First-principles data

Formula, Case, Theory, Remark, Quadrupole coupling C_Q of ¹⁷O [MHz]
amorphous-phase InGaZnO4, "O atom (bonded to 1 In, 1 Ga and 2 Zn; 3.84 Å from the defect) at interstitial H (charge -1; as a hydroxyl; nearest metals Zn at 2.5 Å, Zn at 2.5 Å, Ga at 2.7 Å, In at 2.9 Å and Ga at 3.0 Å)", HSE06 on r2SCAN geometries, "such values missed their lab check; a learned potential made the glass; it may ionize in a larger cell; metals trap two of the electrons, and in HSE06 such forms are almost never as stable as charge +1", -2.53